Calculated properties

Formula & Case & Theory & Remark & Total binding energy of the two coadsorbed reactants relative to the free molecules and surface (negative if bound) [eV] \\
\hline
hydroxylated (101) face of α-cristobalite (SiO2) bearing 4.9 Q³ silanols per nm² & etch step (*CH2)(*O)2SiF + HF(g) + NH3(g) → (*CH2)(*O)SiF2 + *OH + NH3(g) (HF breaking the Si-O back bond, with NH3 as the proton's relay; CH2 in place of one of the site's O neighbours), 1.63 nm² surface cell & HSE06-D3(BJ)//r2SCAN+rVV10 with a ωB97M-V cluster correction & not checked against measurements; a proton is already shared or passed in the adsorbed state & -1.76 \\